{"formula": "adsorbate-free Ag(111) surface", "case": "ordered monolayer of the thiol C8H18S (R-SH → RS* + ½ H2, R = octyl), 4.63 × 10¹⁴ molecules/cm², 1 per cell", "xc": "rev-vdW-DF2", "remark": "this kind of calculation missed its lab check; without the metal adatoms that real thiolates bind; such tilts were far too large", "tilt angle of the tails relative to the surface normal [°]": 36}
{"formula": "complex of one oxygen vacancy and 2 hydrogen atoms near the a-Al2O3/a-In3GaZn2O8 interface", "case": "z = 0.4 Å into amorphous Al2O3, with z = 0 at interface 1", "xc": "r2SCAN meta-GGA", "remark": "one site in one model; shallow levels aren't counted; the passivant doesn't stay bonded at the defect", "Fermi-level-independent charge state in the band gap of amorphous In3GaZn2O8 [e]": 4}
{"formula": "amorphous In-Ga-Zn oxide (In:Ga:Zn = 1:1:2)", "case": "Zn atom (bonded to 4 O; 3.07 Å from the defect) at an O vacancy holding one H (charge -1; as H on metal; the missing O was bonded to 1 In and 2 Zn; nearest metals Zn at 1.6 Å, Zn at 1.9 Å, In at 2.0 Å, Zn at 3.0 Å and Zn at 3.1 Å)", "xc": "LAK on r2SCAN geometries", "remark": "such values missed their lab check; a learned potential made the glass; it may ionize in a larger cell; metals trap two of the electrons, and in HSE06 such forms are almost never as stable as charge +1", "nuclear quadrupole coupling constant C_Q of ⁶⁷Zn [MHz]": -18.8}
{"formula": "Co(EtCp)2 adsorbed on Al/Co-terminated CoAl(110) precovered with 1.9 CH3CH(CH2)CH3 per nm²", "case": "A = 1.6 nm²", "xc": "optB88-vdW//rev-vdW-DF2", "remark": "the same calculation in rev-vdW-DF2 missed its lab check on clean surfaces; the program warned about an electronic state", "E_ads (negative if bound) [eV]": -1.61, "coverage-induced change in adsorption energy from the clean surface (positive if weaker) [eV]": 0.04}
{"formula": "H-transfer step from adsorbed CH3CH2CH3 to the Rh(111) surface, CH3CH2CH3* → CH3CH2CH2* + H*", "xc": "RPBE//rev-vdW-DF2", "remark": "not checked against measurements", "reaction energy with each species adsorbed separately [eV]": 0.50}
{"formula": "gas-phase reaction VOCl3 + H2O → VOCl2(OH) + HCl", "xc": "PBE0-D3(BJ)", "magnitude of the imaginary frequency at the transition state [1/cm]": 591, "breaking O-H bond length in the transition state [angstrom]": 1.345, "breaking V-Cl bond length in the transition state [angstrom]": 2.730, "dTS(Cl-H), forming bond [angstrom]": 1.429, "dTS(V-O), forming bond [angstrom]": 1.882}
{"formula": "TaP", "sg": "I4_1md", "case": "[100](010) slip, d = 1.66 Å between the atomic planes on either side of the cut", "xc": "r2SCAN meta-GGA", "remark": "not checked against measurements", "γ_usf with in-plane atomic positions held fixed and relaxation along the plane normal [mJ/m²]": 2766, "fraction of the full slip at which the generalized stacking fault energy peaks, relaxed only along the normal": 0.5, "ideal shear strength (atoms relaxed only normal to the slip plane) [GPa]": 28.99}
{"formula": "H transfer from adsorbed SiH2Br to the Mo/Si-terminated tetragonal MoSi2(110) surface to give SiHBr* and H*", "xc": "harmonic transition-state theory on optB88-vdW//rev-vdW-DF2", "remark": "the same calculation in rev-vdW-DF2 missed its lab check on barriers; a lower path, on which other bonds change too, may exist; further bonds break past the saddle", "log10(kf/s⁻¹) at 200 °C": 6.8, "log10(kf/s⁻¹) at 300 °C": 7.8, "log10(kf/s⁻¹) at 400 °C": 8.5, "log10 of the reverse rate coefficient in s⁻¹ per surface site at 300 °C, for unit coverages of the reacting species": 8.3}
{"formula": "interstitial H in amorphous In-Zn oxide (In:Zn = 1:3)", "case": "Fermi level at the conduction band minimum, against ½H2", "xc": "HISS", "remark": "a learned potential made the glass; not checked against measurements", "σ(E_f) over sites, q = +1 [eV]": 0.20}
{"formula": "reaction Mo((CH3)3CN)2(N(CH3)2)2* → Mo((CH3)3CN)2(CH3NCH2)(N(CH3)2)* + H* on Mo(110) precovered with 24.0 B per nm²", "case": "A = 1.75 nm²", "xc": "r2SCAN+rVV10//rev-vdW-DF2", "remark": "this method puts whole depositions too far uphill; the search may have missed a lower arrangement of the layer", "reaction energy with each species adsorbed separately [eV]": -0.28}
{"formula": "bare monoclinic HfO2(001) substrate", "case": "ordered monolayer of the alcohol C8H18O (R-OH → RO* + H*, R = octyl, H* on a surface anion), 3.79 × 10¹⁴ molecules/cm², 1 per cell", "xc": "rev-vdW-DF2", "remark": "this kind of calculation missed its lab check; such tilts were far too large", "tilt angle of the tails relative to the surface normal [°]": 49}
{"formula": "SnH3(CF3)⁺ → SnH3⁺ + CF3 (gas phase)", "xc": "ωB97M-V//ωB97X-D3(BJ)", "remark": "not checked against measurements", "ΔE_diss(0 K) [eV]": 0.56}
{"formula": "reaction CH2NH2(g) + e⁻ → NH2(g) + CH2⁻(g)", "case": "parent molecule: aminomethyl radical", "xc": "r2SCAN-D4//ωB97X-D3(BJ)", "remark": "not checked against measurements", "thermodynamic threshold (T = 0 K) [eV]": 3.62}
{"formula": "wz-Al0.83Sc0.17N with a cation-site Lu concentration of 16.7%", "case": "fully relaxed, single Al32Sc8Lu8N48 SQS", "xc": "DFT (PBEsol)", "static relative permittivity εr normal to c at constant strain": 9.98, "clamped static relative permittivity along the c axis": 13.23}
{"formula": "lone nickel (Ni) atom on free-standing pristine monolayer 1H-WSe2, lattice stretched 6% in both in-plane directions", "xc": "HSE06+rVV10 on r2SCAN+rVV10 geometries", "remark": "the same calculation in r2SCAN+rVV10 missed its lab check", "Eb at the lowest-energy site, relative to the free atom (positive = bound) [eV]": 2.99, "energy of the transition state for crossing the sheet, with the free atom as zero [eV]": -2.20}
{"formula": "one boron atom replacing silicon 2.1 Å into CsCl-type RuSi from the (110) facet terminated by ruthenium and silicon", "xc": "BEEF-vdW on rescaled rev-vdW-DF2 geometries", "remark": "the same calculation in rev-vdW-DF2 missed its lab check on pure metals", "formation energy of substitutional B at the Si site relative to BH3(g) − 3/2 H2(g) and Si(s) [eV]": 0.76, "segregation energy E_seg with respect to the same type of site at a depth of 4.2 Å (negative if this site is favoured) [eV]": -0.05}
{"formula": "W-substituted SnO2 (P42/mnm, Sn-site dopant fraction x = 4.17%, N_W = 1.1×10²¹ cm⁻³)", "case": "periodic charge-neutral doping, pristine r2SCAN lattice constants, SOC not included", "xc": "TASK on r2SCAN geometries", "remark": "not checked against measurements; dopant states pin the Fermi level, so the carrier count is an estimate", "band velocity relative to the undoped band's (corrected for the array's band folding, conduction band, at the level that 0.5 electrons per dopant would reach)": 0.97, "spectral weight kept by the unfolded band (conduction band, at the level that 0.5 electrons per dopant would reach) [%]": 97, "share of the band on W (conduction band, at the level that 0.5 electrons per dopant would reach) [%]": 0.5, "share of the band on the replaced atom before doping (conduction band, at the level that 0.5 electrons per dopant would reach) [%]": 2.4}
{"formula": "InGaZnO4", "sg": "P2/m", "case": "zinc-on-indium antisite defect, no cation disorder, lowest-energy defect geometry at each charge", "xc": "r2SCAN meta-GGA", "remark": "the supercell may bias an open shell's anisotropy; not checked against measurements", "formation energy sensitivity to equibiaxial tensile strain in the (001) plane for the defect with charge 0, ∂E_form/∂ε [meV/%]": 78, "formation energy change per unit tensile strain under [100] uniaxial stress, defect charge 0 [meV/%]": 19}
{"formula": "polar orthorhombic (Pca2_1) HfO2, Y on 6.25% of cation sites, Ce on 3.12% of cation sites, compensating O vacancies on 1.56% of O sites", "case": "cell relaxed to zero stress, single Hf29Y2CeO63 SQS, all units switched together through Pbcm, oxygen penetrating the cation planes", "xc": "r2SCAN+rVV10", "average anion displacement relative to the cations [angstrom]": 0.716, "average dynamical charge per anion along the switching path [e]": -2.05}
{"formula": "gaseous Ni(iPr-amd)", "case": "name: (N,N'-diisopropylacetamidinato)nickel", "xc": "ωB97M-V//ωB97X-D3(BJ)", "N 2p contribution to the orbital from which the electron is removed in vertical ionisation [%]": 51, "Ni 3d contribution to the orbital from which the electron is removed in vertical ionisation [%]": 41, "rms radius of the hole orbital for vertical ionization [angstrom]": 1.7}
{"formula": "gaseous CH2(SiH3)2", "case": "name: 1,3-disilapropane", "xc": "binary-encounter-Bethe (BEB) theory on Hartree-Fock orbitals with an ωB97M-V threshold", "remark": "not checked against measurements", "Maxwellian electron-impact ionization rate coefficient at Te = 2 eV [m³/s]": 1.8e-16, "Maxwellian electron-impact ionization rate coefficient at Te = 3 eV [m³/s]": 1.9e-15, "Maxwellian electron-impact ionization rate coefficient at Te = 5 eV [m³/s]": 1.4e-14, "Maxwellian electron-impact ionization rate coefficient at Te = 10 eV [m³/s]": 7.9e-14}
{"formula": "a free-standing (110) film of 6 cation layers cut from α-PbO2-type (Pbcn) TiO2", "case": "indexed on a 4.5 × 5.5 × 4.9 Å cell, bare", "xc": "r2SCAN+rVV10", "remark": "the same calculation in HSE06 missed its lab check; the k-mesh can miss a band edge", "IE from the bulk valence band edge (two-face mean) [eV]": 7.51}
{"formula": "gas-phase dissociative ionization e⁻ + MoO2Cl(NEt2) → MoO2Cl⁺ + NEt2 + 2 e⁻", "xc": "B2GP-PLYP-D3(BJ)//ωB97X-D3(BJ)", "remark": "not checked against measurements", "thermodynamic threshold (T = 0 K) [eV]": 13.01}
{"formula": "bare Cu(111) slab", "case": "surface Cu atom (bonded to H and 9 Cu, and to Al of the adsorbate; 0.1 Å above the adsorbate-free surface's top heavy atom; one of 2 alike) beside reacted AlH3(NEtMe2) (split into C4H13AlN (on Cu) and H (on Cu)), surface coverage 1.14 nm⁻²", "xc": "r2SCAN ΔSCF on r2SCAN+rVV10 geometries", "remark": "its lab check passed, but had no case like this; other products may be lower", "Cu 2p3/2 core-level binding energy relative to EF (calibrated against one experimental peak) [eV]": 933.17, "Cu 2p3/2 binding energy shift relative to the substrate peak [eV]": 0.37, "Cu 2p3/2 initial-state shift vs. the substrate line [eV]": 0.52, "screening component of the substrate-referenced copper 2p3/2 binding-energy shift [eV]": -0.15}
{"formula": "amorphous mixed oxide of indium, gallium and zinc in the atomic proportions 2:1:3", "case": "Ga atom (bonded to 4 O; 3.85 Å from the defect) at an O vacancy (charge +2; the missing O was bonded to 2 In and 2 Zn; nearest metals Zn at 2.5 Å, Zn at 2.5 Å, In at 2.5 Å, In at 3.0 Å and Zn at 3.1 Å)", "xc": "r2SCAN meta-GGA", "remark": "such values missed their lab check; a learned potential made the glass", "⁷¹Ga NMR quadrupolar coupling parameter C_Q [MHz]": -9.2, "η (EFG)": 0.67}
{"formula": "gas-phase dissociative electron attachment e⁻ + TiCpMe2 → TiCpMe + CH3⁻", "xc": "CCSD(T)//ωB97X-D3(BJ)", "remark": "not checked against measurements", "thermodynamic threshold (T = 0 K) [eV]": 2.54}
{"formula": "the gas-phase abstraction ScCl3 + SiCl3 → ScCl2 + SiCl4", "xc": "ωB97X-D3(BJ)", "entropy of reaction at 298 K and 1 bar [J/(mol K)]": -30.5, "zero-point energy correction to the reaction enthalpy [kJ mol⁻¹]": 1.7}
{"formula": "ordered Mg0.5Zn0.5Ag", "sg": "Fm-3m", "case": "structure optimized with r2SCAN", "xc": "r2SCAN + spin-orbit coupling + Boltzmann transport with a constant mean free path", "remark": "the same calculation in r2SCAN missed its lab check", "ordinary Hall coefficient R0 in the weak-field limit at 295 K (negative for electron-like carriers) [×10⁻¹⁰ m³/C]": 0.544}
{"formula": "gas-phase electron-impact dissociative ionization InCl2(OH2) + e⁻ → H2O⁺ + InCl2 + 2e⁻", "xc": "r2SCAN-D4//ωB97X-D3(BJ)", "remark": "not checked against measurements", "thermodynamic threshold (T = 0 K) [eV]": 13.01}
{"formula": "the aqueous reaction HF + Zn(OH)(OGa(OH)2(H2O))(H2O)2 → GaF(OH)2(H2O) + Zn(OH)2(H2O)2", "case": "undissociated molecules at 1 mol/L in pure water, no explicit solvent", "xc": "ωB97M-V/SMD//B3LYP-D4", "remark": "checked against only a few measurements; the continuum hydrates HF too weakly", "ΔG at 25 °C [kJ mol⁻¹]": 22.8, "ΔE_elec of reaction [kJ mol⁻¹]": 54.6}
{"formula": "freestanding (0001)-oriented film of wurtzite AlN (P63mc, 6 cation layers thick)", "case": "2×2 in-plane supercell, A = 33 Å², 3 NH2⁻ added to the positive termination and an equal number of H⁺ to the negative one", "xc": "one-shot HSE06 on r2SCAN+rVV10 orbitals and geometries", "remark": "not checked against measurements; sensitive to the arrangement of H; the k-mesh can miss a band edge", "electron affinity (EA) based on the bulk conduction band edge, on the face with positive polarisation charge [eV]": 0.78, "E_vac − E_CBM(bulk) at the negative polar face [eV]": -0.78}
{"formula": "alpha-Al2O3", "sg": "R-3c", "case": "helium at an interstitial site, in the lowest-energy configuration along its migration path", "xc": "r2SCAN meta-GGA", "remark": "not checked against measurements", "lowest principal value of the force dipole tensor at defect charge q = 0 (positive when it dilates the crystal) [eV]": 4.5, "median of the three elastic dipole tensor eigenvalues for the defect with charge 0 (positive when the crystal tends to expand) [eV]": 4.5, "highest principal component of the elastic dipole tensor, P_max (charge state 0, positive for expansion of the host) [eV]": 5.5}